AuTl2 (I4/mcm), (101) surface, 11.4 Å film; optB88-vdW (remark: doubtful); density of states within about 0.2 eV of the Fermi level: 0.367 states/eV per atom
LaRu2P2 (I4/mmm), (101) surface, 7.5 Å film; DFT (LDA); density of states within about 0.2 eV of the Fermi level: 0.789 states/eV per atom
(100) ZrTiN2 surface (C2/m), 6.7 Å thin film; DFT-PBE; density of states within about 0.2 eV of the Fermi level: 0.410 states/eV per atom
(001) MnP-type PdSi surface (Pnma), 12.1 Å thin film; DFT-PBEsol; density of states within about 0.2 eV of the Fermi level: 0.423 states/eV per atom
(0001) Co2AlSi2 surface (P-3m1), 9.3 Å thin film; DFT-PBEsol; density of states within about 0.2 eV of the Fermi level: 0.274 states/eV per atom
VFe2Co (P4/mmm); DFT (r2SCAN) (remark: doubtful); density of states within about 0.2 eV of the Fermi level: 0.668 states/eV per atom; mean Fermi velocity: 3.331 10⁵ m/s; spin polarisation near the Fermi level: -18.38 %; largest spin moment on one atom: 2.571 μB
TaW3Si8 (Cmmm), (010) surface, 3.9 Å film; DFT (LDA); density of states within about 0.2 eV of the Fermi level: 0.975 states/eV per atom
TaW2 (Fmmm); DFT-PBE; density of states within about 0.2 eV of the Fermi level: 0.436 states/eV per atom; mean Fermi velocity: 7.849 10⁵ m/s
TiMoAl6 (C2/m), (010) surface, 7.6 Å film; DFT-PBE; density of states within about 0.2 eV of the Fermi level: 0.658 states/eV per atom
Cs, (110) film, about 8 Å thick, with Ba for the outermost Cs; WC; density of states within about 0.2 eV of the Fermi level: 1.937 states/eV per atom
AgCu, (001) thin film, thickness of about 9 Å, with substitution of the outermost Ag by Ir; DFT (LDA) (remark: doubtful: the average over energy may be far from the value at the Fermi level itself, and can even change the other way); density of states within about 0.2 eV of the Fermi level: 0.674 states/eV per atom
ZrTiSe4 (P2/m); r2SCAN+SOC; density of states within about 0.2 eV of the Fermi level: 0.138 states/eV per atom
WMoSi4, (100) film, about 8 Å thick ({001} on the underlying tetragonal axes), with Ge for the outermost Si; DFT-PBEsol; density of states within about 0.2 eV of the Fermi level: 0.532 states/eV per atom
D019 NbCo3; RPBE; density of states within about 0.2 eV of the Fermi level: 0.966 states/eV per atom
(010) La2CdSi surface (Amm2), 6.8 Å thin film; DFT-PBE; density of states within about 0.2 eV of the Fermi level: 1.283 states/eV per atom
NbH (I4/mmm), (001) surface, 7.9 Å film; DFT-PBEsol; density of states within about 0.2 eV of the Fermi level: 0.806 states/eV per atom
YNiC2 (Amm2); DFT-PBEsol; density of states within about 0.2 eV of the Fermi level: 0.315 states/eV per atom; mean Fermi velocity: 3.561 10⁵ m/s
W, (110) thin film, slab thickness of about 11 Å; WC; density of states within about 0.2 eV of the Fermi level: 0.691 states/eV per atom
ZrN, (10-10) film, about 8 Å thick, with Nb for the outermost Zr; DFT-PBEsol; density of states within about 0.2 eV of the Fermi level: 0.397 states/eV per atom
(11-20) SnC surface (P3m1), 5.3 Å thin film; DFT-PBEsol; density of states within about 0.2 eV of the Fermi level: 0.420 states/eV per atom
TaVN2 (P-6m2); DFT-PBE (remark: doubtful); density of states within about 0.2 eV of the Fermi level: 0.086 states/eV per atom
(001) rock salt NbC surface, 9.0 Å thin film; DFT-PBE; density of states within about 0.2 eV of the Fermi level: 0.392 states/eV per atom
(11-20) Ce2NiSi3 surface (P-6m2), 6.0 Å thin film; DFT (r2SCAN); density of states within about 0.2 eV of the Fermi level: 1.277 states/eV per atom
(0001) C40 VSi2 surface (P6222), 6.3 Å thin film; DFT-PBEsol; density of states within about 0.2 eV of the Fermi level: 0.811 states/eV per atom; spin polarisation near the Fermi level: -6.38 %; largest spin moment on one atom: 0.807 μB
LiAg (P63/mmc), (10-10) surface, 7.6 Å film; DFT-PBE; density of states within about 0.2 eV of the Fermi level: 0.316 states/eV per atom
(100) TiCd surface (P4/nmm), 7.2 Å thin film; DFT (r2SCAN); density of states within about 0.2 eV of the Fermi level: 1.193 states/eV per atom
TaC, (001) film, about 11 Å thick, with Zr for the outermost Ta; DFT-PBE; density of states within about 0.2 eV of the Fermi level: 0.335 states/eV per atom
BaZrTe6 (Amm2); DFT (r2SCAN); density of states within about 0.2 eV of the Fermi level: 0.352 states/eV per atom
AuGaS2 (R3m), 2D form, thickness of 4 layers; PBEsol+D3(BJ); density of states within about 0.2 eV of the Fermi level: 0.241 states/eV per atom
(010) VTaNbC3 surface (Imm2), 4.4 Å thin film; DFT-PBE; density of states within about 0.2 eV of the Fermi level: 0.451 states/eV per atom
beta-brass (CuZn) (Pm-3m), (110) facet, 18.8 Å thin film; revPBE+D3(BJ); density of states within about 0.2 eV of the Fermi level: 0.277 states/eV per atom
(100) CoNiGeSi surface (P21), 13.7 Å thin film; DFT (r2SCAN); density of states within about 0.2 eV of the Fermi level: 0.432 states/eV per atom